| Formula | Method | Remark | Result |
|---|---|---|---|
| C diffusion in fcc Rh along the Σ3 (111) symmetric tilt grain boundary with tilt axis [1-10] | RPBE | the same calculation in r2SCAN missed its lab check | migration activation energy Em of the C interstitial along [1-10] 1.34 eV; migration activation energy Em of the C interstitial along [11-2] 1.34 eV |
| diffusion of carbon atoms through the body-centred cubic niobium lattice | r2SCAN | this method missed its lab check | migration barrier of the interstitial C 1.39 eV |
| C diffusion along the Σ5 (310)[001] symmetric tilt grain boundary in fcc Ag | RPBE | the same calculation in r2SCAN missed its lab check | migration activation energy Em of the C interstitial along [001] 0.40 eV; migration activation energy Em of the C interstitial along [1-30] 0.65 eV |
| diffusion of carbon atoms through the body-centred cubic molybdenum lattice | r2SCAN | this method missed its lab check | migration barrier of the interstitial C 1.32 eV |